{"compound": "normal In-O bond near the interface of amorphous Al2O3 on bixbyite In2O3(001)", "system": "0.6 Å into the bixbyite In2O3 from interface 2, total charge 0, reaction: In-O + H2 → In-H + H-O", "method": "RPBE", "remark": "one path at one site in one model; not checked against measurements", "initial-state energy relative to the isolated neutral site and gas-phase H2 [eV]": 1.04, "transition-state energy relative to the isolated neutral site and gas-phase H2 [eV]": 2.46}
{"compound": "missing O atom near the interface of amorphous SiO2 with amorphous InGaZnO4", "system": "2.2 Å into the amorphous InGaZnO4 from interface 1, total charge 0, reaction: the O vacancy + H2 → 2 H on its cations", "method": "r2SCAN+rVV10", "remark": "one path at one site in one model; may include a change elsewhere in the stack; not checked against measurements", "initial-state energy relative to the isolated neutral site and gas-phase H2 [eV]": 0.26, "transition-state energy relative to the isolated neutral site and gas-phase H2 [eV]": 0.94, "final-state energy on the reaction path, measured from the unreacted neutral site and isolated H2 [eV]": 0.22}
{"compound": "ordinary Hf–O bond in the vicinity of the interface of amorphous HfO2 on amorphous In2O3", "system": "1.5 Å into the amorphous HfO2 from interface 2, total charge 0, reaction: among the atoms of Hf-O + H2, a step that breaks In-O, In-O, In-O, In-O, In-O, O-Hf and H-H and forms In-O, In-O, In-O, In-O, In-O, In-O, In-O, O-H and O-H", "method": "HSE06", "remark": "one path at one site in one model; an end point may not be fully relaxed; may include a change elsewhere in the stack; not checked against measurements", "initial-state energy relative to the isolated neutral site and gas-phase H2 [eV]": 0.74}
{"compound": "ordinary Hf–O bond in the vicinity of the interface of amorphous HfO2 on amorphous In3GaZn2O8", "system": "1.7 Å into the amorphous HfO2 from interface 1, total charge 0, reaction: among the atoms of Hf-O + H2, a step that breaks Zn-O and H-H and forms In-H, Zn-O and O-H", "method": "HISS", "remark": "one path at one site in one model; not checked against measurements", "initial-state energy relative to the isolated neutral site and gas-phase H2 [eV]": 0.26, "final-state energy on the reaction path, measured from the unreacted neutral site and isolated H2 [eV]": 0.02}
{"compound": "missing O atom near the interface of amorphous HfO2 with amorphous Al2O3", "system": "0.9 Å into the amorphous Al2O3 from interface 1, total charge 0, reaction: the O vacancy + H2 → 2 H on its cations", "method": "r2SCAN", "remark": "one path at one site in one model; not checked against measurements", "initial-state energy relative to the isolated neutral site and gas-phase H2 [eV]": 0.69, "transition-state energy relative to the isolated neutral site and gas-phase H2 [eV]": 0.84}
{"compound": "missing O atom near the interface of amorphous Al2O3 with amorphous InGa3Zn2O8", "system": "1.1 Å into the amorphous InGa3Zn2O8 from interface 1, total charge 0, reaction: the O vacancy + H2 → 2 H on its cations", "method": "r2SCAN", "remark": "one path at one site in one model; not checked against measurements", "initial-state energy relative to the isolated neutral site and gas-phase H2 [eV]": 0.40, "transition-state energy relative to the isolated neutral site and gas-phase H2 [eV]": 0.97, "final-state energy on the reaction path, measured from the unreacted neutral site and isolated H2 [eV]": -0.47}
{"compound": "a regular Al-O bond near the interface of amorphous Al2O3 on amorphous In3GaZn2O8", "system": "0.1 Å into the amorphous In3GaZn2O8 from interface 1, total charge 0, reaction: Al-O + H2 → Al-H + H-O", "method": "r2SCAN+rVV10", "remark": "one path at one site in one model; not checked against measurements", "initial-state energy relative to the isolated neutral site and gas-phase H2 [eV]": 0.53, "transition-state energy relative to the isolated neutral site and gas-phase H2 [eV]": 2.72, "final-state energy on the reaction path, measured from the unreacted neutral site and isolated H2 [eV]": 1.75}
{"compound": "O vacancy near the interface of nitrided SiO2 on Si(001)", "system": "1.1 Å into the Si from interface 1, total charge 0, reaction: Si-Si + H2 → Si-H + H-Si", "method": "RPBE", "remark": "one path at one site in one model; not checked against measurements", "initial-state energy relative to the isolated neutral site and gas-phase H2 [eV]": 0.91, "transition-state energy relative to the isolated neutral site and gas-phase H2 [eV]": 2.71, "final-state energy on the reaction path, measured from the unreacted neutral site and isolated H2 [eV]": 1.27}